[r2SCAN with HSE06 band edges] SbO(AsO4) (P2_12_12_1, orthorhombic), iron at the antimony position (Fe_{Sb}): (−1/−2) double acceptor level below the conduction band = 0.70 eV
[r2SCAN with HSE06 band edges] maricite-type AgMgVO4, nickel at the magnesium position (Ni_{Mg}): (0/−1) acceptor level below the conduction band = 0.61 eV, (−1/−2) double acceptor level above the valence band = 3.74 eV, (−1/−2) double acceptor level below the conduction band = 0.07 eV
[r2SCAN with HSE06 band edges] beta-HfMo2O8 (C2/c), Fe on Hf's site: (−1/−2) double acceptor level below the conduction band = 0.57 eV
[r2SCAN with HSE06 band edges] CaCu2O4 (I41/a), Fe on Cu's site: donor ionization energy (+1/0) = 0.56 eV